Simulation summary

According to r2SCAN-D4//ωB97X-D3(BJ), the reaction SiHClBrI(g) + e⁻ → SiClBrI⁻(g) + H(g) (remark: not checked against measurements) has a thermochemical threshold Eth(0 K) of 0.58 eV.
At the rev-vdW-DF2 on r2SCAN+rVV10 geometries level, the reaction Si-O + NH3 → Si-NH2 + H-O of one molecule with one Si-O bond in methylated silica glass (SiCOH) with three Si atoms per methyl group (simulation cell Si30C10O55H30) (representative scissile bond of 1.6 Å, attacked Si center 4-fold coordinated by O, departing O 2-fold by Si with a bond angle of 153°) (remark: barely checked against measurements; the glass is a bond-switching model; probably about 0.2 eV too low, to judge by coupled cluster on molecules) shows a barrier height ΔE‡ relative to the infinitely separated molecule and glass of 1.78 eV and a reaction barrier measured from the molecule's most stable state beside the bond of 0.55 eV.
At the r2SCAN with HSE06 band edges level, a Na atom occupying a B lattice site (NaB) in cubic boron arsenide shows a maximum stable charge state of 1 e and a lowest thermodynamically stable charge state of -2 e.
According to HSE06 ΔSCF on r2SCAN+rVV10 geometries, a C atom (bonded to 2 H, and to N of the surface) of intact adsorbed CH2 on β-Si3N4(0001) surface with 6.0 NH2 and 6.0 NH groups per nm² (at a coverage of 0.67/nm²) (remark: its lab check passed, but had no case like this; at best metastable, as a reacted form is lower) has a binding energy Eb of the carbon 1s level with respect to the vacuum level of the surface without adsorbates (calibrated to one measured line) of 287.08 eV.
At the r2SCAN + transition-state theory level, O-site vacancy in 1:5 In:Ga amorphous oxide (cation atomic ratio) (N = 180 atoms, sample 1) (remark: a learned potential made the glass; not checked against measurements) shows a log D (base 10, D in cm²/s) for the +2 charge state at 100 °C of -22.7, a log D (base 10, D in cm²/s) for the +2 charge state at 200 °C of -18.2, a log D (base 10, D in cm²/s) for the +2 charge state at 300 °C of -15.3 and a log D (base 10, D in cm²/s) for the +2 charge state at 400 °C of -13.3.
At the DFT (r2SCAN) level, the jump of one host Ru atom into a neighboring Ru vacancy in RuSi in Pm-3m (2.91 Å jump with fractional vector 1, 0, 0) (remark: not checked against measurements) shows a saddle-point energy relative to the initial state of 4.03 eV.
At the DFT (r2SCAN) level, one oxygen atom captured by a single vacancy in cubic W (tungsten) in Im-3m (remark: not checked against measurements) shows a log10 of the vacancy concentration per host atom required to trap 50% of the O at 100 °C of -45.5, a log10 of the vacancy concentration per host atom required to trap 50% of the O at 400 °C of -25.5 and a log10 of the vacancy concentration per host atom required to trap 50% of the O at 800 °C of -16.2.
According to PBEsol on rescaled r2SCAN geometries, the Ru–Ru solute pair (both atoms on Cu lattice sites) in cubic Cu (copper) in Fm-3m (supercell of 108 sites, pair distance 3.64 Å, ideal sites 3.57 Å apart, 4 shared host neighbours) (remark: the same calculation in r2SCAN missed its lab check on indium's pairs in Cu and Ag; the interaction reaches far, so further shells and periodic images may matter; may not be converged with the k-mesh) has an Eb (positive if bound) of -0.029 eV.
According to rev-vdW-DF2, the band of the rock of CH3 bonded to N (mixed with the antisymmetric deformation of CH3 bonded to N; the highest in wavenumber of 3 such; 2 modes per cell) at the reacting site before the step O-Hf(C5H5)(NMe2)2* → O-HfH(C5H5)(NMe2)* + MeN=CH2 (earlier: HfCp(NMe2)3 binds at O-H and loses NMe2 as HNMe2) on α-cristobalite SiO2(101) with 4.9 single silanols per nm² (1.6 nm² cell) (remark: such values missed their lab check in r2SCAN+rVV10) has an intensity-weighted average harmonic wavenumber of 1239 cm-1.
At the DFT (r2SCAN) level, an In atom (bonded to 5 O at 2.08 to 2.32 Å) in amorphous In-Ga-Zn oxide (In:Ga:Zn = 3:1:2) (defect-free, quenched sample 2) (remark: such values missed their lab check, which had only other elements; a learned potential made the glass) shows a QCC C_Q for In-115 of 393 MHz and a quadrupole asymmetry parameter η of 0.32.
At the hybrid DFT (HSE06) level, orthorhombic NiBi3 in Pnma (r²SCAN geometry, b < a < c setting) (remark: without dispersion, so weakly bound layers or chains may lie too far apart) shows a (ρ₀λ)_a, constant mean free path of 39.8 ×10⁻¹⁶ Ω m², a b-axis ρ₀λ figure of merit in the constant-mean-free-path approximation of 13.5 ×10⁻¹⁶ Ω m², a c-axis ρ₀λ figure of merit in the constant-mean-free-path approximation of 31.4 ×10⁻¹⁶ Ω m² and a ρ×λ figure of merit (constant mean free path, from the isotropic average of the conductivity tensor) of 22.9 ×10⁻¹⁶ Ω m².
According to r2SCAN+rVV10, the reaction Fe* + 2 Cl* + Hacac(g) → Fe vacancy + FeCl(acac)(g) + HCl(g) at a top Fe atom (originally bonded to 5 Cl) on FeCl2(10-14) (1.50 nm² cell) (remark: this method missed its lab check on which materials etch; includes a rearrangement of the surface; the vacancy's form may be peculiar to r2SCAN+rVV10) has a total reaction energy per atom removed of 2.02 eV.
At the hybrid DFT (HSE06) level, O-site F in amorphous Ga-Zn mixed oxide ([Ga]:[Zn] = 5:1) (at an O site with original bond lengths of 1.81 and 1.84 Å (Ga–O) and 2.08 Å (Zn–O), EF at the CBM, relative to ½F2 and ½O2) (remark: a learned potential made the glass; not checked against measurements; one site in one model) shows a ΔEf (charge +1) of 0.33 eV and a ΔEf (charge -1) of 0.51 eV.
According to PBEsol on HSE06 geometries, a N–H defect pair (N_O–H_i) in rutile tin dioxide in P42/mnm (charge +1, spin 1/2, about Cs symmetry, nucleus: Sn with 5 O at 2.03 to 2.07 Å and 1 N at 2.13 Å, 2.13 Å from the atom with the most spin) (remark: a lower, rearranged state exists; the isotropic part lacks core polarization) has an a_iso(¹¹⁹Sn) of 262 MHz and an axial component b of the tin-119 hyperfine tensor (A∥ = A_iso + 2b) of 6.72 MHz.
According to DFT (r2SCAN), interstitial Cu (Cu_i) in magnesium aluminate spinel in Fd-3m (remark: the spin is unsure; a lower state may be missing) has a number of unpaired electrons per defect of charge +3 of 2, a number of unpaired electrons per defect of charge +2 of 1, a number of unpaired electrons per defect of charge +1 of 0.0, a number of unpaired electrons per defect of charge 0 of 1 and a number of unpaired electrons per defect of charge -1 of 0.0.
According to LAK on r2SCAN geometries, an O atom (bonded to 3 In at 2.09 to 2.15 Å) (the lower in coupling of 2 such) in a-In–Ga–Zn–O with cation ratio In:Ga:Zn = 4:2:3 (defect-free, melt-quenched sample 3) (remark: such values missed their lab check; a learned potential made the glass) has a ¹⁷O C_Q of 5.02 MHz.
At the r2SCAN+rVV10 level, P21/c HfO2 with 6.25% of the cations replaced by Si (σ = 0, single SQS configuration, Hf30Si2O64) (remark: not checked against measurements) shows an isotropic aggregate bulk modulus, (KV + KR)/2 of 209 GPa and a shear modulus (Voigt–Reuss–Hill average) of 96 GPa.
According to r2SCAN + harmonic transition-state theory, I migration by the interstitial mechanism in Al3Sc in Pm-3m (at rest I takes a site of Al and pushes that atom out) (remark: not checked against measurements; the small cell strains the interstitial, raising its energy; the small cell strains the saddle, raising its energy; most of the impurity would be trapped at vacancies, so a measured diffusivity would be lower) has a common logarithm of the diffusion constant in m² s⁻¹ at 100 °C of -25.0, a common logarithm of the diffusion constant in m² s⁻¹ at 400 °C of -17.0, a common logarithm of the diffusion constant in m² s⁻¹ at 800 °C of -13.2, a diffusion activation energy Q (from the slope of the Arrhenius plot at 400 °C) of 1.34 eV and a log10 of the diffusion pre-exponential factor D0 (m²/s) at 400 °C of -6.9.
At the ωB97M-V/SMD//B3LYP-D4 with no outer waters level, aqueous [Co(C2H8N2)(H2O)4]³⁺ (octahedral, singlet, ligand bound by 2 amine N; ligand, in any protonation state: ethylenediamine) shows a Co–ligand Wiberg bond order (amine N donor) of 0.52, a Co–Ow Wiberg bond index (min) of 0.27 and a highest Wiberg bond index (WBI) between Co and a coordinated water molecule of 0.34.
At the PW6B95-D3(BJ)//ωB97X-D3(BJ) level, the formation of Rh(NH2)2Cl(PF3) from RhCl(PF3) and N2H4 by gas-phase oxidative addition (remark: the same calculation in ωB97M-V missed its lab check on activation energies) shows an enthalpy of activation at 298 K (triplet pathway, from separated reactants) of 45.7 kJ/mol.
According to RPBE//rev-vdW-DF2, the reaction Nb(CH3)3Cl2(g) + 7 SiH4(g) → NbSi2(s) + 3 SiH3CH3(g) + 2 SiH3Cl(g) + 13/2 H2(g) (remark: this method missed its lab check, putting depositions too far uphill) has a reaction energy from total electronic energies of -3.44 eV, a ΔrG at 200 °C, pi = 1 bar for every gas of -5.22 eV, a ΔrG at 300 °C, pi = 1 bar for every gas of -5.57 eV and a ΔrG at 400 °C, pi = 1 bar for every gas of -5.93 eV.
At the DFT (r2SCAN) level, an O atom (bonded to 1 In, 1 Ga and 2 Zn; 3.69 Å from the defect) at interstitial H (charge -1; as H on metal; nearest metals Zn at 1.8 Å, In at 2.0 Å, Zn at 2.1 Å, Ga at 3.1 Å and Ga at 3.4 Å) in a-InGaZnO4 obtained at a quenching rate of 3 K ps⁻¹ (remark: such values missed their lab check; a learned potential made the glass; usually not the lowest form at this charge; includes a lasting rearrangement of the glass) shows a ¹⁷O C_Q of -2.29 MHz and a quadrupole asymmetry parameter η of 0.80.
According to DFT (r2SCAN), N on O's site in amorphous Ga-Zn oxide (Ga:Zn = 1:1) (at an O site originally bonded to Ga at 1.83 Å, Ga at 1.88 Å, Zn at 1.99 Å) (remark: a learned potential made the glass; not checked against measurements, and a related check on crystals missed; a single hole may be bound too weakly; one site in one model) has an effective correlation energy U_eff of 0.49 eV.
According to DFT (r2SCAN), Ta migration by the vacancy mechanism in Zr in P63/mmc (on Zr's site, paired with a vacancy of Zr) has a local magnetic moment on Ta in the most stable configuration of 0.0 Bohr magnetons, a ΔV_rel (ground state) of -16.2 Å³ and a d_min(Ta-Zr) in the lowest-energy configuration of 3.10 Å.